Calculated properties

Ac2 Br2 Co15 [No. 147] | r2SCAN | cell volume per atom: 17.3 Å3/atom
Ge1 Mn2 Si1 Y2 [No. 99] | r2SCAN | maximum on-site magnetic moment: 3.68 Bohr magnetons | μ0M: 0.00 T | spin polarization ratio at the Fermi energy (absolute value): 0.0 % | energy advantage of parallel spin alignment over the best alternative arrangement: -139 meV per magnetic atom